A neutral O interstitial defect in Ca8Y in I4/mmm (27-atom cell, Ca-rich) was studied in HSE (remark: doubtful: it includes the strain energy of another functional's geometry), where its formation energy equals -5.39 eV.
Within r²SCAN+D3(BJ), NbSnS2Se2 in P-1 is found to have a lattice constant a of 3.590 Å, a lattice constant b of 6.599 Å, a lattice constant c of 6.989 Å, a density of 5.099 g/cm³, a mean distance to the nearest neighbour of 2.558 Å and a mean distance from Nb to its 6 nearest neighbours of 2.532 Å.
the TaNbInC(11-20) surface in P-6m2 (7.9 Å film) was studied in HISS, where its density of states within about 0.2 eV of the Fermi level equals 0.478 states/eV per atom.
Within r²SCAN, Zn on the Ga site (site 3 of 5) in Ga5Al2P3Sb4 in Cm (1 in 15) is found to have a lattice constant a of 7.143 Å, a lattice constant b of 4.124 Å, a lattice constant c of 23.90 Å, a mean distance from the doped site to its 4 nearest neighbours of 2.567 Å and a change in volume per atom of -0.508 %.